{"compound": "trigonal Ga2BSbAs2(11-20)", "space_group": "P3m1", "system": "t_film = 5.8 Å", "method": "HSEsol", "calculated electronic band gap [eV]": 0.58}